First-principles data

We ran DFT-r2SCAN on the neutral S vacancy (VS) (site 6 of 6) in Cd7ZnS6Se2 in No. 156 (supercell size: 48 atoms, reference: pure elements) and found that its E_form is 3.10 eV.
We ran DFT (LDA) on the neutral O vacancy (VO) (3-fold site) in Al2O3 (aluminum oxide) in No. 8 (supercell of 30 atoms, under oxygen-rich conditions) (remark: doubtful: it includes the strain energy of another functional's geometry) and found that its E_form is 7.27 eV.